LaBiO2S (space group P21/m) / r2SCAN / calculated smallest direct gap including spin–orbit coupling (SOC) 2.76 eV
Rb₃Tl₃MgCl₈ (space group #166) / r2SCAN+rVV10 / calculated smallest direct gap including spin–orbit coupling (SOC) 3.93 eV
Pb₄SiO₄Br₄ (space group #14) / r2SCAN / calculated smallest direct gap including spin–orbit coupling (SOC) 2.93 eV
Sn₂Te₃ (space group #62) / r2SCAN+rVV10 / calculated smallest direct gap including spin–orbit coupling (SOC) 0.41 eV
Rb₂Pb₂S₃ (space group #15) / r2SCAN+rVV10 / calculated smallest direct gap including spin–orbit coupling (SOC) 2.13 eV
In₄IBr₃ (space group #65) / r2SCAN+rVV10 / calculated smallest direct gap including spin–orbit coupling (SOC) 0.95 eV
Ga2HfBr4Cl2 (space group C2/m) / r2SCAN+rVV10 / calculated smallest direct gap including spin–orbit coupling (SOC) 3.10 eV
cesium tetrachloromercurate (space group #62) / r2SCAN+rVV10 / calculated smallest direct gap including spin–orbit coupling (SOC) 3.33 eV
PbIn2SnCl6 (space group R3) / r2SCAN+rVV10 / calculated smallest direct gap including spin–orbit coupling (SOC) 2.73 eV
thallium zinc phosphate (space group #4) / r2SCAN / calculated smallest direct gap including spin–orbit coupling (SOC) 4.07 eV
Rb₃TaO₄ (space group #62) / r2SCAN / calculated smallest direct gap including spin–orbit coupling (SOC) 4.30 eV
KNaTl₂Br₈ (space group #82) / r2SCAN+rVV10 / calculated smallest direct gap including spin–orbit coupling (SOC) 1.72 eV